{"formula": "4H-silicon carbide", "case": "pair made of an interstitial H atom and an interstitial N atom, 4H polytype, charge +1, spin 1/2, about Cs symmetry, nucleus: Si with 1 N at 1.75 Å and 3 C at 1.84 to 1.88 Å, 1.75 Å from the atom with the most spin", "xc": "r²SCAN on HSE06 geometries", "remark": "the isotropic part lacks core polarization", "²⁹Si isotropic hyperfine coupling constant [MHz]": 16.8, "²⁹Si anisotropic HFCC A_aniso (A∥ = A_iso + 2A_aniso) [MHz]": 0.37}
{"formula": "diamond cubic silicon", "sg": "Fd-3m", "case": "substitutional Co dopant, charge -1, spin 1, about Cs symmetry, nucleus: Si with 4 Si at 2.34 to 2.36 Å, 5.93 Å from the atom with the most spin", "xc": "r²SCAN on HSE06 geometries", "remark": "the isotropic part lacks core polarization", "²⁹Si isotropic hyperfine coupling constant [MHz]": -10.6, "²⁹Si anisotropic HFCC A_aniso (A∥ = A_iso + 2A_aniso) [MHz]": -1.27}
{"formula": "β-Si3N4", "sg": "P63/m", "case": "Fe on Si's site, charge 0, spin 2, about Cs symmetry, nucleus: Si with 4 N at 1.73 to 1.74 Å, 3.02 Å from the atom with the most spin", "xc": "r²SCAN on HSE06 geometries", "remark": "the ground state is unsure; the isotropic part lacks core polarization", "²⁹Si isotropic hyperfine coupling constant [MHz]": -2.99, "²⁹Si anisotropic HFCC A_aniso (A∥ = A_iso + 2A_aniso) [MHz]": -0.70}
{"formula": "low quartz (silica)", "case": "pair made of F incorporated on the O sublattice and F incorporated on the O sublattice, charge -1, spin 1/2, about C1 symmetry, nucleus: Si with 3 O at 1.65 to 1.68 Å and 1 Si at 2.35 Å, 2.35 Å from the atom with the most spin", "xc": "PBEsol on HSE06 geometries", "remark": "this charge is never the stable one; the isotropic part lacks core polarization", "²⁹Si isotropic hyperfine coupling constant [MHz]": -507, "²⁹Si anisotropic HFCC A_aniso (A∥ = A_iso + 2A_aniso) [MHz]": -21.8}